InGaZnO4 with an amorphous structure, O atom (bonded to 3 In; to 4 In without the defect; 3.77 Å from the defect) at an O vacancy (charge +2; the missing O was bonded to 2 In and 2 Zn; nearest metals Zn at 2.2 Å, In at 2.4 Å, In at 2.4 Å, Ga at 3.0 Å and Zn at 3.5 Å) | LAK on r2SCAN geometries (remark: such values missed their lab check; a learned potential made the glass; includes a lasting rearrangement of the glass; the sign means little, as η is near 1) | C_Q(¹⁷O) 3.12 MHz